Computed values

crystal & symmetry & functional & energy offset between the first and second valence bands [eV] \\
\hline
tetragonal AuCu$_2$PS$_4$ & No. 121 & r2SCAN meta-GGA & 0.08 \\
tetragonal Al$_2$SrTe$_4$ & No. 87 & r²SCAN+rVV10 & 0.09 \\
triclinic Sc$_2$Se$_3$ & No. 2 & r2SCAN meta-GGA & 0.00 \\
monoclinic PbLi$_2$GeSe$_4$ & No. 8 & r2SCAN meta-GGA & 0.19 \\
CaGeO$_3$ garnet & - & r2SCAN meta-GGA & 0.00 \\
monoclinic VAlO$_4$ & No. 13 & r2SCAN meta-GGA & 0.14 \\
RaPoO3 & P21/m & r²SCAN+rVV10 & 0.00 \\
triclinic C$_{18}$H$_{17}$N$_3$O$_2$ & No. 2 & r²SCAN+rVV10 & 0.07 \\
triclinic CdC$_2$O$_2$N$_2$H$_6$I$_2$ & No. 2 & r²SCAN+rVV10 & 0.59 \\
rhombohedral AuTlCl$_2$ & No. 166 & r²SCAN+rVV10 & 0.27 \\
YAcGeO5 & C2/c & r2SCAN meta-GGA & 0.16 \\
monoclinic GaLaSe$_2$ & No. 8 & r²SCAN+rVV10 & 0.38 \\
CaLaMgNbO6 & Cm & r2SCAN meta-GGA & 0.03 \\
monoclinic Ba$_2$Tl$_2$S$_3$ & No. 12 & r²SCAN+rVV10 & 0.74 \\
orthorhombic Mo$_3$Ga$_2$O$_{12}$ & No. 60 & r2SCAN meta-GGA & 0.00 \\
monoclinic C$_3$H$_8$NO$_6$PZn & No. 14 & r²SCAN+rVV10 & 0.00 \\